Relaxed structures from a DFT study of the aqueous cleavage of the Sn-O bond of Sn(CH3)(OH)2-OSn(OH)2CH3 (a cluster model of a tin-oxo resist) by HF; 3 further explicit waters

They can include metastable forms and fragments. Learned potentials proposed many of the starting structures.

An intermediate (2 C, 1 F, 17 H, 8 O and 2 Sn atoms, singlet), relaxed in B3LYP-D4 in a continuum of water:
30
pbc="F F F"
C -3.149 -0.419 -1.787
Sn -2.208 0.006 0.072
O -1.175 -1.411 1.124
O 0.18 -3.17 -0.62
O -0.224 0.198 -0.974
Sn 1.794 0.501 -0.512
C 3.681 1.076 0.31
O -3.832 -0.08 1.335
O 0.835 2.347 0.423
F 1.891 1.527 -2.275
O -1.671 1.87 0.683
O 1.235 -0.542 1.439
O 2.088 -1.345 -1.378
H -3.067 0.471 -2.426
H -2.628 -1.268 -2.25
H -4.201 -0.663 -1.593
H -1.686 -1.749 1.876
H 0.897 -2.551 -0.902
H 3.568 1.211 1.394
H 3.996 2.015 -0.163
H 4.406 0.278 0.098
H -0.352 -2.633 0.004
H 1.241 2.604 1.267
H -0.161 2.224 0.6
H -2.188 2.169 1.446
H 0.291 -0.909 1.427
H -3.595 0.115 2.255
H 1.301 0.035 2.217
H -0.271 -0.271 -1.823
H 3.006 -1.637 -1.269

The products' complex (2 C, 1 F, 17 H, 8 O and 2 Sn atoms, singlet), relaxed in B3LYP-D4 in a continuum of water:
30
pbc="F F F"
C -2.466 3.363 -0.314
Sn -1.175 1.683 -0.146
O -1.078 0.288 -1.61
O -0.387 1.125 1.631
O 0.713 2.235 -0.774
Sn 1.965 -1.649 0.259
C 3.754 -2.463 -0.547
O 1.955 -0.274 1.704
O 0.143 -1.908 -0.543
F 1.53 -3.169 1.569
O -1.981 -2.048 1.085
O 2.239 0.171 -1.178
O -2.961 0.373 0.66
H -1.88 4.216 -0.681
H -2.883 3.573 0.68
H -3.266 3.106 -1.022
H -1.951 -0.101 -1.777
H 1.105 0.237 1.682
H 3.833 -3.513 -0.239
H 4.597 -1.878 -0.154
H 3.707 -2.376 -1.64
H 1.141 2.848 -0.157
H -1.147 -2.048 0.534
H -1.053 0.768 2.239
H -1.68 -2.127 2.002
H -0.188 -1.1 -1.012
H 1.646 0.982 -1.013
H 2.134 -0.052 -2.116
H -2.651 -0.572 0.827
H -3.716 0.311 0.053

The reactants' complex (2 C, 1 F, 17 H, 8 O and 2 Sn atoms, singlet), relaxed in B3LYP-D4 in a continuum of water:
30
pbc="F F F"
C -1.218 -2.352 1.271
Sn 0.099 -0.778 1.811
O 0.946 -0.594 3.614
O -1.531 0.688 2.441
O 0.751 0.7 0.673
Sn -0.177 1.525 -0.884
C 0.359 3.406 -1.712
O -1.181 0.092 -1.899
O -1.895 1.957 0.25
F 2.335 -1.697 -1.145
O -0.02 -2.395 -2.276
O 1.657 0.605 -2.009
O 1.918 -1.938 1.264
H -0.914 -2.708 0.279
H -1.116 -3.147 2.02
H -2.241 -1.954 1.252
H 0.444 0.024 4.168
H -2.35 0.273 2.757
H -0.421 4.134 -1.453
H 0.44 3.288 -2.801
H 1.327 3.701 -1.285
H -2.03 2.912 0.35
H 0.862 -2.24 -1.868
H -1.772 1.249 1.61
H -0.48 -1.533 -2.15
H 1.534 0.511 -2.967
H -2.114 0.088 -1.634
H 1.94 -0.305 -1.67
H 2.718 -1.667 1.744
H 2.131 -1.845 0.249
